TcPt₄ (P6₃/mmc), treated as non-magnetic / DFT-r2SCAN / volume per atom: 15.1 Å³/atom
Sc₇As₃Se (P4/nmm) / DFT-r2SCAN / volume per atom: 20.0 Å³/atom
GaAsSe (Pnma) / DFT-r2SCAN / volume per atom: 25.9 Å³/atom
NbB2 (P-3m1) / DFT-PBEsol / volume per atom: 9.8 Å³/atom
PbGe₆O₁₄ (C2/m) / r²SCAN+rVV10 / volume per atom: 9.7 Å³/atom
FeCo₂C (P3̄m1) / DFT-r2SCAN / volume per atom: 9.9 Å³/atom
C₃HB₂N₂ (P3̄m1) / r²SCAN+rVV10 / volume per atom: 7.4 Å³/atom
Ti₂NbCl₃ (C2/m) / r²SCAN+D4 / volume per atom: 19.6 Å³/atom